Calculations on a recoil event initiated on the silicon sublattice of silicon (Fd-3m) (single 11.9 eV recoil along [-0.33 -0.95 -1] in a 144-atom cell at 0 K, 4-fold Si coordination, launched 49° from the vector to a bonded neighbour, initial line of flight passing 0.9 Å from the Si atom 3.7 Å ahead) with r2SCAN meta-GGA (remark: not checked against measurements) yield a potential energy over the perfect crystal's (at the trajectory's highest frame) of 11.02 eV.
With r2SCAN molecular dynamics, we obtain for a recoil event initiated on the silicon sublattice of SiGe (F-43m) (individual trajectory, 144-atom cell, T = 0 K, struck atom bound to 4 Ge atoms and given 9.95 eV of kinetic energy, directed about 3° from [-1-1-1] and 68° from the direction of a bonding partner, Ge atom 4.1 Å forward along the recoil axis at a lateral offset of 2.1 Å) a potential energy over the perfect crystal's (at 415.33 fs) of 7.93 eV.
With r2SCAN molecular dynamics, we obtain for a recoiling Mg atom in MgO (Fm-3m) (bonded to 6 O, 184-atom cell at 0 K, kicked about 3° off [111], 52° from pointing at a bonded neighbour, on a line that passes 0.2 Å from the O atom 3.6 Å ahead, one trajectory after a recoil of 67.5 eV) a potential energy over the perfect crystal's (at 3.41 fs) of 3.68 eV, a potential energy over the perfect crystal's (at 4.89 fs) of 6.71 eV, a potential energy over the perfect crystal's (at 6.91 fs) of 10.37 eV, a potential energy over the perfect crystal's (at 10.08 fs) of 18.27 eV, a potential energy over the perfect crystal's (at 15.48 fs) of 20.47 eV and a potential energy over the perfect crystal's (at 22.85 fs) of 28.33 eV.
With HSE06 on r2SCAN geometries, we obtain for a recoil event initiated on the aluminum sublattice of aluminum nitride (P6<sub>3</sub>mc) (wurtzite phase, primary knock-on atom with 4 N nearest neighbors, 192-atom simulation cell, T = 0 K, initial velocity along [0.91 -0.22 -0.69 -1], 48° from the vector to a nearest neighbor, aimed 0.9 Å wide of the N atom 4.3 Å ahead, one 42.8 eV recoil event) (remark: not checked against measurements) a potential energy over the perfect crystal's (at the trajectory's highest frame) of 32.38 eV.
With r2SCAN molecular dynamics, we obtain for a recoiling Ge atom in Ge (Fd-3m) (bonded to 4 Ge, 144-atom cell at 0 K, kicked along [-1 -0.32 -0.49], 54° from pointing at a bonded neighbour, on a line that passes 0.6 Å from the Ge atom 4.7 Å ahead, one trajectory after a recoil of 14.3 eV) a potential energy over the perfect crystal's (at 6.68 fs) of 0.80 eV, a potential energy over the perfect crystal's (at 8.56 fs) of 1.21 eV, a potential energy over the perfect crystal's (at 12.41 fs) of 2.13 eV, a potential energy over the perfect crystal's (at 18.49 fs) of 3.32 eV, a potential energy over the perfect crystal's (at 27.13 fs) of 4.15 eV and a potential energy over the perfect crystal's (at 41.17 fs) of 5.92 eV.
With HSE06 on r2SCAN geometries, we obtain for a recoil event initiated on the carbon sublattice of carbon (Fd-3m) (individual trajectory, 184-atom cell, T = 0 K, struck atom bound to 4 C atoms and given 35.7 eV of kinetic energy, directed about 3° from [111] and 3° from the direction of a bonding partner, C atom 1.5 Å forward along the recoil axis at a lateral offset of 0.1 Å) (remark: not checked against measurements) a potential energy over the perfect crystal's (at the trajectory's highest frame) of 29.25 eV.
With HSE06 on r2SCAN geometries, we obtain for a recoiling O atom in HfO2 (monoclinic baddeleyite structure, axes a < b < c, β = 99°, bonded to 4 Hf, 192-atom cell at 0 K, kicked about 3° off [001], 50° from pointing at a bonded neighbour, on a line that passes 0.2 Å from the O atom 2.6 Å ahead, one trajectory after a recoil of 20.6 eV) (remark: not checked against measurements; may be off, as a trajectory didn't conserve energy well) a potential energy over the perfect crystal's (at the trajectory's highest frame) of 16.27 eV.
Calculations on a recoil event initiated on the carbon sublattice of silicon carbide (P6<sub>3</sub>mc) (4H polytype, on one of the polytype's inequivalent sites, bonded to 4 Si, 192-atom cell at 0 K, kicked about 3° off [11-20], 36° from pointing at a bonded neighbour, on a line that passes 0.2 Å from the C atom 3.1 Å ahead, one trajectory after a recoil of 20.6 eV) with PBEsol on r2SCAN geometries (remark: not checked against measurements) yield a potential energy over the perfect crystal's (at the trajectory's highest frame) of 16.18 eV.